Simulation summary

Within r2SCAN, rhombohedral CaY₂Au₄Al (space group R-3m) is found to have a mean Bader effective charge QB of Ca of 1.39 e, a mean Bader effective charge QB of Y of 1.76 e, a mean Bader effective charge QB of Au of -1.48 e and a mean Bader effective charge QB of Al of 1.04 e.
PuO3 (space group Pm-3m) was studied in r2SCAN+U, where its mean Bader effective charge QB of Pu equals 2.79 e and its mean Bader effective charge QB of O equals -0.93 e.